First-principles data

Task: estimate the rev-vdW-DF2 result for the band of the antisymmetric Mo-Cl stretch of Cl bonded to Mo (one mode per cell) at the reacting site before the step O-MoCl4* + N2H4 → O-MoCl3(NHNH2)* + HCl (earlier: MoCl5 binds at O-H and loses Cl as HCl) on α-cristobalite SiO2(101) with 4.9 single silanols per nm² (1.6 nm² cell) (remark: not checked against measurements).
Answer: infrared intensity (per cell, field normal to the surface) 1.1 km/mol